DFT results

Co2 Ge1 Zn1 [Fm-3m] by DFT (r2SCAN) -> volume 12 Å³/atom
Ag2HgSiSe4 [Pmn21] by hybrid DFT (HSE06) -> calculated band gap 1.0 eV